When near-interface O vacancy in Al₂O₃/GaN(0001) (4.8 Å into the amorphous Al2O3 from interface 1, the Ga face, (0001), of GaN against Al2O3, total charge +1, reaction: H in the O vacancy → the vacancy + H on a nearby anion) is calculated with DFT (r2SCAN) (remark: one path at one site in one model; not checked against measurements), the ETS − EIS is 2.05 eV, the reverse barrier is 1.12 eV and the reaction energy, ΔE is 0.94 eV.
When an O atom (bonded to 1 Ga and 3 Zn; 3.07 Å from the defect) at interstitial H (charge -1; as a hydroxyl; nearest metals Ga at 2.6 Å, Ga at 2.6 Å, Zn at 3.1 Å, Zn at 3.1 Å and Zn at 3.2 Å) in amorphous InGaZnO4 (cooled at 3 K/ps) is calculated with LAK on r2SCAN geometries (remark: such values missed their lab check; a learned potential made the glass; metals trap two of the electrons, and in HSE06 such forms are almost never as stable as charge +1; includes a lasting rearrangement of the glass), the ¹⁷O quadrupole coupling C_Q (eQV_zz/h) is -2.24 MHz.
We ran hybrid DFT (HSE06) on a vacancy of S in free-standing monolayer MoS2 (2H) under 2% biaxial tension (remark: such values missed their lab check) and found that its (+1/0) defect level above the top of the valence band is -0.17 eV, its donor ionization energy (+1/0) is 1.92 eV, its position of the +1/0 defect transition level relative to E_vac is -6.45 eV, its acceptor ionization energy (0/−1) is 1.42 eV, its (0/−1) defect level below the bottom of the conduction band is 0.33 eV and its position of the 0/-1 defect transition level relative to E_vac is -4.86 eV.
When Sn-doped, O-deficient polar orthorhombic Pca2_1 HfO₂ with Sn on 6.25% of cation sites and uncompensated vacancies on 1.56% of O sites (stress-free, one quasi-random Hf30Sn2O63 cell) is calculated with HSE06 on r2SCAN+rVV10 geometries (remark: not checked against measurements), the computed bandgap (counting any defect levels) is 3.74 eV.
We ran transition-state theory with Eckart tunneling on CCSD(T)//ωB97X-D3(BJ) on the reaction SiHCl₃(g) + SiH₄(g) → SiH₃SiHCl₂(g) + HCl(g) (remark: not checked against measurements) and found that its log10 of the high-pressure-limit rate constant (cm³ molecule⁻¹ s⁻¹) at 100 °C is -49.4, its log10 of the high-pressure-limit rate constant (cm³ molecule⁻¹ s⁻¹) at 200 °C is -41.6, its log10 of the high-pressure-limit rate constant (cm³ molecule⁻¹ s⁻¹) at 300 °C is -36.5 and its log10 of the high-pressure-limit rate constant (cm³ molecule⁻¹ s⁻¹) at 400 °C is -32.8.
When a surface Al atom (bonded to 9 Al, and to Ru of the adsorbate; 0.2 Å above the adsorbate-free surface's top heavy atom; one of 3 alike) beside the adsorbed product of the step Ru(dmbd)(CO)3 → Ru(dmbd)(CO)2* + CO* (dmbd = 2,3-dimethylbutadiene) on bare Al(111) (coverage 0.91 per nm²) is calculated with RPBE ΔSCF on r2SCAN+rVV10 geometries (remark: its lab check passed, but had no case like this; the product may have lower forms), the Al 2p3/2 binding energy (referenced to the Fermi level, calibrated to one measured line) is 72.87 eV and the EB(Al 2p3/2) − EB(substrate Al 2p3/2) is 0.23 eV.
When the band of the bend of OH bonded to two Hf (mixed with the Hf-O stretch of OH bonded to two Hf; the 4th highest in wavenumber of 5 such; one mode per cell) at the reacting site after the step O-H* + HfBr4 → O-HfBr3* + HBr on hydroxylated m-HfO₂(1̄11) with 2.3 terminal and 2.3 bridging OH groups per nm² (1.3 nm² cell) is calculated with r2SCAN+rVV10 (remark: not checked against measurements; the product may have lower forms; less sure, as it couples to atoms that were held), the surface-normal component of the infrared intensity per cell is 0.2 km/mol.
When HgMg₃ [R32, #155] (r2SCAN structure) is calculated with r2SCAN + spin-orbit coupling, the Fermi velocity averaged over the Fermi surface is 6.85 ×10⁵ m/s.
When Bi(H₃SiO₄)(H₂O)₇²⁺ (aq) (dodecahedral, singlet, ligand bound by 1 O, protonated at O ×3; ligand, in any protonation state: silicate) is calculated with B3LYP-D4/C-PCM with 12 explicit outer waters, the ⟨r(Bi–O_lig)⟩ is 2.246 Å, the Bi–water bond distance (avg.) is 2.608 Å, the number of hydrogen bonds donated to outer-sphere water molecules is 14 and the no. of H-bonds accepted from outer H₂O is 7.
We ran B2GP-PLYP-D3(BJ)//ωB97X-D3(BJ) on bond breaking in a free CdBr molecule to give neutral Cd and Br atoms (remark: not checked against measurements) and found that its bond strength (BDE, 0 K) is 1.44 eV.
When the N–C complex (N_O–C_O) in α-quartz SiO₂ (charge 0, spin 1/2, about C1 symmetry, nucleus: Si with 3 O at 1.61 to 1.63 Å and 1 N at 1.76 Å, 2.94 Å from the atom with the most spin) is calculated with hybrid DFT (HSE06) (remark: the isotropic part lacks core polarization), the isotropic ²⁹Si hyperfine parameter A_iso is -8.26 MHz and the ²⁹Si dipolar hyperfine coupling T (A∥ = a_iso + 2T) is -2.32 MHz.
We ran detailed balance with unit sticking on rev-vdW-DF2 on AlH2(EtCp) adsorbed on Al/Co-terminated CoAl(110) (remark: this method missed its lab check on binding energies; some starts fell apart, so it may be short-lived) and found that its log10(k_des/s⁻¹) at 200 °C is -22.0, its log10(k_des/s⁻¹) at 300 °C is -14.7 and its log10(k_des/s⁻¹) at 400 °C is -9.6.
We ran r2SCAN+rVV10 + spin-orbit coupling on Ti atom adsorbed on the surface of a freestanding 1T-ZrSe₂ monolayer (remark: such values missed their lab check) and found that its acceptor ionization energy (0/−1) is 0.73 eV, its (0/−1) defect level below the bottom of the conduction band is -0.04 eV, its position of the 0/-1 defect transition level relative to E_vac is -5.10 eV, its (−1/−2) defect level above the top of the valence band is 1.00 eV, its (−1/−2) defect level below the bottom of the conduction band is -0.31 eV and its position of the -1/-2 defect transition level relative to E_vac is -4.83 eV.
When the gas-phase dissociative ionization e⁻ + AlF3(py) → AlF2(py)⁺ + F + 2 e⁻ (py: pyridine) is calculated with ωB97M-V//ωB97X-D3(BJ) (remark: not checked against measurements), the thermodynamic energy threshold E_thr at 0 K is 12.64 eV.
When gas-phase ligand exchange between WCl₆ and SiH₂Cl₂ to form WHCl₅ and SiHCl₃ is calculated with r2SCAN-D4//ωB97X-D3(BJ) (remark: not checked against measurements), the reaction enthalpy ΔHr (298 K) is 6.8 kJ/mol.
We ran HSE06 on r2SCAN geometries on a Zn atom (bonded to 5 O; 3.25 Å from the defect) at an O vacancy holding one H (charge -1; as H on metal; the missing O was bonded to 2 Ga and 2 Zn; nearest metals Zn at 1.9 Å, Ga at 2.1 Å, Ga at 2.1 Å, Zn at 2.2 Å and Zn at 3.2 Å) in a-GaZnO (Ga:Zn = 1:1) (remark: such values missed their lab check; a learned potential made the glass; metals trap two of the electrons, and in HSE06 such forms are almost never as stable as charge +1) and found that its ⁶⁷Zn NQCC (C_Q) is -16.2 MHz.
When the decomposition of surface-bound CH₂CC to surface-bound CHCC and hydrogen adatom on Mo(111) is calculated with rev-vdW-DF2, the C–H distance in the transition state, breaking bond is 1.50 Å, the rigid-slab imaginary frequency at the first-order saddle point, given as a positive number is 952 cm^-1, the net Bader charge on the adsorbate in the activated complex is -1.84 e and the change in forward activation energy on including zero-point energy is -0.15 eV.
When a free-standing 1.07 nm thick (111) film of NiAl [Pm-3m] (13 atomic layers, both faces Al-terminated, 300 K, current along [1-21]) is calculated with DFT (r2SCAN) (remark: not checked against measurements), the ballistic Landauer conductance per unit width at μ − EF = -0.2 eV is 10.9 G₀/nm, the ballistic Landauer conductance per unit width at μ − EF = -0.1 eV is 10.1 G₀/nm, the ballistic Landauer conductance per unit width at μ − EF = +0.1 eV is 9.98 G₀/nm and the ballistic Landauer conductance per unit width at μ − EF = +0.2 eV is 10.9 G₀/nm.
We ran DFT (r2SCAN) on an O atom (bonded to 3 Ga and 1 Zn; 2.61 Å from the defect) at an O vacancy (charge +2; the missing O was bonded to 2 Ga and 2 Zn; nearest metals Ga at 2.2 Å, Ga at 2.4 Å, Zn at 2.5 Å, Zn at 2.7 Å and Ga at 3.0 Å) in a-GaZnO (Ga:Zn = 5:1) (remark: such values missed their lab check; a learned potential made the glass; includes a lasting rearrangement of the glass; the sign means little, as η is near 1) and found that its ¹⁷O quadrupole coupling C_Q (eQV_zz/h) is 4.51 MHz and its EFG asymmetry parameter η is 0.93.
When the Zn–C complex (Zn_Al–C_Al) in α-Al₂O₃ [R3̄c, #167] (charge 0, atom: C with 3 O at 1.28 to 1.32 Å, part of the defect) is calculated with r2SCAN ΔSCF (remark: such values missed their lab check; less sure, as charge may have moved towards the hole), the ΔEB(C 1s) relative to C_Al (q = +1) is -0.50 eV and the final-state screening term in ΔEB(C 1s) relative to C_Al(q = +1) is 0.00 eV.
We ran transition-state theory on rev-vdW-DF2//r2SCAN+rVV10 on the reaction Ru(EtCp)(dmpd) → Ru(EtCp)* + dmpd* (Ru(EtCp)(dmpd) = (2,4-dimethylpentadienyl)(ethylcyclopentadienyl)ruthenium) on bare Cu(111) slab (0.88 nm² cell, gas at 10 Pa) (remark: this method missed its lab check on sticking probabilities; a higher saddle may lie on the way; a structure isn't fully relaxed; crowded by its periodic images; the product can fall back, so it assumes a further step that takes 1 s; the saddle covers only part of the step; with estimated vibrations) and found that its lg(r_net / s⁻¹) per site, competing pathways excluded, T = 150 °C is -16.2, its lg(r_net / s⁻¹) per site, competing pathways excluded, T = 250 °C is -15.9, its lg(r_net / s⁻¹) per site, competing pathways excluded, T = 350 °C is -15.6 and its lg(r_net / s⁻¹) per site, competing pathways excluded, T = 450 °C is -15.4.
When Al(acac)(CH3) adsorbed on Al-terminated θ-CuAl2(001) (acac: acetylacetonate) is calculated with rev-vdW-DF2 (remark: this method missed its lab check), the formation energy (reference phases: Al(s), CH₄(g), H₂O(g), H₂(g)) is 2.39 eV.
When the reaction SiH* → H* + Si* on Si-terminated ZrSi2(021) (axes c < a < b) is calculated with harmonic transition-state theory on r2SCAN+rVV10//rev-vdW-DF2 (remark: the same calculation in rev-vdW-DF2 missed its lab check on barriers), the log10(kf/s⁻¹) at 200 °C is 6.9, the log10(kf/s⁻¹) at 300 °C is 7.9, the log10(kf/s⁻¹) at 400 °C is 8.7 and the log10 of the site-normalized backward rate constant in s⁻¹ at unit coverages, 300 °C is 6.0.
When a Ba atom occupying a Si lattice site in zinc blende GeSi is calculated with r2SCAN with HSE06 band edges (remark: a further charge may be stable), the maximum stable charge state is 0.00 e.